Computed values

PBEsol on HSE06 geometries predicts that the Al-Ge pair (Al_Zr–Ge_Zr) in m-ZrO2 (charge 0, spin 1/2, about C1 symmetry, nucleus: Ge with 4 O at 1.80 to 1.83 Å, part of the defect, 2.7 Å from the atom with the most spin) (remark: a lower, rearranged state exists) has a ⁷³Ge quadrupolar coupling constant of -42.7 MHz and a spin density integrated over the atom's Voronoi cell of -0.004 electrons.

r²SCAN on HSE06 geometries predicts that an Os-for-Ge substitution (Os_Ge) in rutile GeO2 (space group P42/mnm, #136) (charge 0, spin 1, about D2h symmetry, nucleus: Ge with 6 O at 1.86 to 1.91 Å, 3.46 Å from the atom with the most spin, mean of 4 alike) has a ⁷³Ge quadrupolar coupling constant of 16.3 MHz and a spin density integrated over the atom's Voronoi cell of 0.005 electrons.